Computed values

DyHg7 in I4/mmm by r2SCAN, with independent particles -> film's extinction coefficient k at 193 nm 1.16, film's refractive index n at 193 nm 0.83, thickness for an optical density of 3 at 193 nm 98 nm
DyBi2O4Cl in P4/mmm by r2SCAN with the gap of HSE06, with independent particles -> film's extinction coefficient k at 193 nm 1.19, film's refractive index n at 193 nm 2.90
B2 CoAl in Pm-3m by r2SCAN, with independent particles -> film's extinction coefficient k at 193 nm 2.01, film's refractive index n at 193 nm 2.47, thickness for an optical density of 3 at 193 nm 51 nm
Heusler AlTaRu2 by r2SCAN, with independent particles -> film's extinction coefficient k at 193 nm 2.77, film's refractive index n at 193 nm 1.53, thickness for an optical density of 3 at 193 nm 39 nm
Co2Fe4TeSe5 in Pmm2 by r2SCAN with the gap of HSE06, with independent particles -> film's extinction coefficient k at 193 nm 1.12, film's refractive index n at 193 nm 2.16